formula, system, theory, remark, energy of the proposed path's top relative to the gas-phase reactant [eV]
CO₂(ads) → CO(ads) + O(ads) on Mo(110) with a preadsorbed CO density of 7.1 nm⁻², slab area 1.12 × 10⁻¹⁴ cm² per cell, rev-vdW-DF2, "this method missed its lab check on clean surfaces' barriers; any barrier to entering the layer is left out; no saddle, as the path falls straight to the products", -0.87